DFT results

Formula & System & Functional & Remark & Result \\
\hline
SiF2I2 adsorbed on Ni/Si-terminated NiSi(010) (axes b < a < c) & - & rev-vdW-DF2 & this method missed its lab check & adsorption energy (negative if bound) -0.63 eV; formation energy (against HF(g), SiH4(g), HI(g) and H2(g)) -4.39 eV \\
pre-reaction complex of the gas-phase ligand exchange HfI$_{4}$ + In(CH$_{3}$)$_{3}$ → Hf(CH$_{3}$)I$_{3}$ + In(CH$_{3}$)$_{2}$I & singlet spin state & ωB97X-D3(BJ) & - & entropy at 298 K and 1 bar relative to the separated reactants -195.9 J/(mol K); Hf-In distance (additional bond between the two reactants) 2.91 Å; Hf-In Mayer bond order (additional bond between the two reactants) 0.17; Hf-C distance (additional bond between the two reactants) 2.67 Å; Hf-C Mayer bond order (additional bond between the two reactants) 0.37; total Hirshfeld charge on the first reactant's atoms -0.13 e \\
MoCl$_{5}$/GaN(10$\bar{1}$0) adsorption system with a bare substrate & coverage 1.01 per nm², reacted: split into MoCl3 (on Ga and N) and 2 × Cl (on Ga), 2 Mo-Cl bonds opened & HSE06-D3//r2SCAN+rVV10 & not checked against measurements; other products may be lower & reactive adsorption energy from the gas (negative if exothermic) -5.50 eV \\
amorphous oxide of In and Ga in the atomic ratio 2:1 & Ga atom (bonded to 5 O; 1.98 Å from the defect) at an O vacancy (charge +2; the missing O was bonded to 2 In and 1 Ga; nearest metals Ga at 2.0 Å, In at 2.2 Å, In at 2.6 Å, In at 3.0 Å and Ga at 3.4 Å) & DFT-r2SCAN & not checked against measurements; a learned potential made the glass; without the cell's charged background, about 0.2 eV higher per unit of positive charge; with the core hole its sign may differ & initial-state Ga 1s binding-energy shift (relative to its element's mean in the defect-free film) -0.17 eV; initial-state Ga 1s binding-energy shift (relative to the same atom without the defect) -0.09 eV \\